First-principles data

cubic yttria [Ia-3, No. 206], germanium atom occupying an yttrium lattice site, charge 0, spin 1/2, on the Y site with 6 O at a mean 2.28 Å, about C3 symmetry, nucleus: Y with 6 O at 2.26 to 2.31 Å, 5.17 Å from the atom with the most spin, mean of 3 alike; HSE06 (remark: this charge is never the stable one; the isotropic part lacks core polarization); yttrium-89 principal hyperfine coupling closest to zero: -0.47 MHz; ⁸⁹Y hyperfine A-tensor eigenvalue of second-largest magnitude: -0.51 MHz; largest-magnitude principal value of the ⁸⁹Y hyperfine tensor: -0.57 MHz